Within r²SCAN+rVV10, initially bare wurtzite ZnO(10-10) with 1.5 O/nm² each replaced by 2 F (in-plane supercell area: 1.34 nm2) is found to have a highest occupied level of the slab (relative to vacuum) of -6.36 eV and a lowest unoccupied level of the slab (relative to vacuum) of -5.07 eV.
Within hybrid DFT (HSE06), a palladium-on-aluminum substitution (PdAl) in alpha-Al2O3 [R-3c, rhombohedral] is found to have a zero phonon line (electron capture at charge 0) of 4.51 eV, a relaxation energy (electron capture at charge 0) of 1.46 eV, a mean phonon energy (electron capture at charge 0) of 90 meV, a lower bound on the Huang Rhys factor (electron capture at charge 0) of 16.3, a classical barrier to nonradiative capture (electron capture at charge 0) of 1.59 eV and an emission peak if radiative (electron capture at charge 0) of 3.05 eV.
Within hybrid DFT (HSE06), a Si dangling bond (backed by two N and one O) with P in place of the Si near the interface of SiO2 on Si3N4 (0.7 Å into the amorphous Si3N4 from interface 2) (remark: one site in one model) is found to have a net spin moment (charge state -1) of 1 μB, a length of the P atom's shortest bond, to N (charge state -1) of 1.652 Å, an intrinsic atomic orbital (IAO) charge of the P atom (charge state -1) of 0.72 e and a largest Hirshfeld spin of one atom, on P (charge state -1) of 0.59 μB.
Within HSE06-D3(BJ)//r²SCAN+rVV10, the reaction N-H* + InMe3 → N-InMe2* + CH4 (first ligand exchange) on SiO2(101) (α-cristobalite, 4.9 NH2/nm²) (computational cell spanning 1.63 nm^2) (remark: not checked against measurements; the surface is metastable, as it has a lower form) is found to have an adsorption energy before reaction (negative if bound) of -1.18 eV, a reaction energy (from the separated reactants to the separated products) of -1.17 eV, a reaction energy (from the separated reactants to the separated products, at the best site found) of -1.38 eV, a reaction energy (from the separated reactants to the adsorbed products, before desorption) of -1.40 eV and a desorption energy of the gaseous product of 0.23 eV.